Calculated properties

Compound & Space group & Method & Remark & Result \\
\hline
TmNi2RuBe2 & Cmmm & DFT (r2SCAN) & - & ρ$_{calc}$ 8.96 g/cm³; energy relative to competing phases 23 meV/atom; D(E$_F$) 0.52 per eV per atom \\
F$\bar{4}$3m ZnS(110) with a Pmmn RuB$_2$(001) overlayer, lattice match 2 & - & r²SCAN+rVV10 with HSE06 band edges & this method failed a lab check: a barrier's change between two metals on one substrate & n-type Schottky barrier 1.38 eV; p-type Schottky barrier 2.02 eV \\
Im$\bar{3}$m Cs(111) on P6$_3$/mmc Sr(0001) & - & r²SCAN+rVV10 & - & work of separation 0.354 J/m^2; shortest film–substrate distance 4.55 Å; ΔΦ (Cs relative to Sr) -0.789 eV \\
Fm$\bar{3}$m CaO(100) on Pnma Sr$_3$SiO(001) & - & r²SCAN+rVV10 & - & work of separation 0.482 J/m^2; shortest film–substrate distance 2.54 Å; dipole potential step across the interface -0.679 eV \\